Within ωB97M-V//r²SCAN+rVV10, the reaction Hf* + 4 Cl* + 4 Htfac(g) → Hf vacancy + Hf(tfac)4(g) + 4 HCl(g) (tfac = trifluoroacetylacetonate) at a top Hf atom (originally bonded to 4 O and 3 Cl) on Cl-terminated (-111) surface of monoclinic HfO2 with 9.2 Cl atoms per nm² (1.31 nm² slab cell) (remark: r2SCAN+rVV10 missed its lab check on which materials etch; includes the strain of a crowded layer; may include a rearrangement of the surface) is found to have an overall reaction energy per atom removed of 0.26 eV.

Within ωB97M-V//r²SCAN+rVV10, the reaction Sn* + 4 F* + 4 Ga(NMe2)3(g) → Sn vacancy + Sn(NMe2)4(g) + 4 GaF(NMe2)2(g) at a top Sn atom (originally bonded to 6 F) on SnF4(001) surface (1.65 nm² slab cell) (remark: r2SCAN+rVV10 missed its lab check on which materials etch) is found to have an overall reaction energy per atom removed of 3.63 eV.

The reaction Si* + 4 CF3COOH(g) → Si vacancy holding 4 H + Si(CF3COO)4(g) at a top Si atom (originally bonded to 4 O) on amorphous SiO2 at a free-OH density of 1.4 nm⁻² (1.45 nm² slab cell) was studied in HSE06-D3(BJ)//r²SCAN+rVV10 (remark: r2SCAN+rVV10 missed its lab check on which materials etch; a state may be metastable; another Si also takes a fifth neighbour, which the equation doesn't show; one patch of a glass that a learned potential made; the site is in a strained three-membered ring; the surface is metastable, as it has a lower form), where its overall reaction energy per atom removed equals -1.32 eV.

Within ωB97M-V//r²SCAN+rVV10, the reaction Cu* + Cl* + CH4(g) → Cu vacancy + Cu(CH3)(g) + HCl(g) at a top Cu atom (originally bonded to 3 Cl) on CuCl(110) surface (1.60 nm² slab cell) (remark: r2SCAN+rVV10 missed its lab check on which materials etch; the whole slab distorted, so it may not be the real surface) is found to have an overall reaction energy per atom removed of 4.30 eV.

The etch reaction LiF(s) + 2 PEt3(g) → LiF(PEt3)2(g) of LiF in its bulk form (Fm-3m) was studied in RPBE//r²SCAN+rVV10 (remark: only r2SCAN+rVV10 has a lab check's verdict), where its overall reaction energy per atom removed equals 1.39 eV.

The reaction Hf* + 4 F* + HCOOH(g) → Hf vacancy + HfF3(HCOO)(g) + HF(g) at a top Hf atom (originally bonded to 6 F; already out on the surface, 6.3 Å from its lattice site) on m-HfO2(-111) fluorinated to 18.3 F per nm² (for a reconstructed variant of the surface, lateral cell area 1.31 nm²) was studied in HSE06-D3(BJ)//r²SCAN+rVV10 (remark: r2SCAN+rVV10 missed its lab check on which materials etch; the surface has many rebuilt forms, and lower ones may exist; the surface is metastable, as it has a lower form), where its overall reaction energy per atom removed equals 2.66 eV.

The reaction Zr* + 4 F* + TMEDA(g) → Zr vacancy + ZrF4(TMEDA)(g) (TMEDA = tetramethylethylenediamine) at a top Zr atom (originally bonded to 6 F) on amorphous ZrF4 (1.39 nm² cell) was studied in HSE06-D3(BJ)//r²SCAN+rVV10 (remark: not checked against measurements; one site of one small amorphous model), where its overall reaction energy per atom removed equals 0.90 eV.

The reaction Al* + 3 F* + CF3COOH(g) → AlF2(CF3COO)(g) + HF(g) at the added Al atom (originally bonded to 5 F) on α-AlF3(01-12) with one added AlF3 unit (1.92 nm² cell) was studied in HSE06-D3(BJ)//r²SCAN+rVV10 (remark: r2SCAN+rVV10 missed its lab check on which materials etch), where its overall reaction energy per atom removed equals 2.96 eV.

Within RPBE//r²SCAN+rVV10, the reaction La* + 3 F* + 2 CH3CN(g) → La vacancy + LaF3(CH3CN)2(g) at a top La atom (originally bonded to 9 F) on LaF3(0001) surface (1.33 nm² slab cell) (remark: not checked against measurements) is found to have an overall reaction energy per atom removed of 2.06 eV.

Within r²SCAN+rVV10, the reaction Mg* + 2 Cl* + 2 SMe2(g) → Mg vacancy + MgCl2(SMe2)2(g) at a top Mg atom (originally bonded to 5 Cl) on MgCl2(10-14) (1.56 nm² cell) (remark: not checked against measurements) is found to have an overall reaction energy per atom removed of 1.39 eV.

Within rev-vdW-DF2//r²SCAN+rVV10, the reaction Sr* + 2 F* + SiBr4(g) → Sr vacancy + SrFBr(g) + SiFBr3(g) at a top Sr atom (originally bonded to 7 F) on SrF2(111) surface (1.29 nm² slab cell) (remark: r2SCAN+rVV10 missed its lab check on which materials etch) is found to have an overall reaction energy per atom removed of 5.40 eV.

Within r²SCAN+rVV10, the etch reaction ZnF2(s) + CH3COOH(g) → ZnF(CH3COO)(g) + HF(g) of bulk ZnF2 (P42/mnm) is found to have an overall reaction energy per atom removed of 2.64 eV.